First-principles data

With r2SCAN+rVV10, we obtain for rhombohedral thallium lanthanum selenide (TlLaSe2) (No. 166) a mass per unit volume of 6.57 g/cc, an energy relative to the most stable decomposition products of -4 meV per atom and a cohesion energy of 4.64 eV/atom. Calculations on orthorhombic molybdenum nickel boride with r2SCAN yield a current spin polarisation (positive for majority spin) of 0.00 %, a lowest intraband plasma frequency over all polarization directions of 3.23 eV, an ωp (maximum over directions) of 3.49 eV, a ρλ of 17.3 10⁻¹⁶ Ω m², a ρ × λ (best axis) of 15.8 10⁻¹⁶ Ω m² and a ρ0λ along the worst transport axis of 18.2 10⁻¹⁶ Ω m². With Boltzmann equation in r2SCAN+rVV10, we obtain for orthorhombic ordered Mg0.75Zn0.25S (No. 31) (temperature: 300) an orientation-averaged phonon thermal conductivity at 300 K from r²SCAN Boltzmann transport calculations of 13.43 W/m-K, a lattice thermal conductivity along the least conductive direction at 300 K (dispersion-corrected r2SCAN) of 12 W/m-K, a lattice thermal conductivity anisotropy ratio κ_max/κ_min at 300 K (BTE, r2SCAN) of 1.19, a mean phonon Γ/ω at 300 K (r2SCAN BTE) of 0.84 % and a wave-like tunneling fraction of the lattice thermal conductivity at 300 K from the Boltzmann transport equation with r2SCAN of 1.47 %. With PBEsol, with the gap widened to HSE06's, we obtain for rhombohedral As1 Cd1 Ga1 S1 (No. 160) an ε∞ (scissor-corrected to the HSE06 gap) of 9.0 and a static dielectric constant ε0 with a scissor correction to the HSE06 gap of 12.3.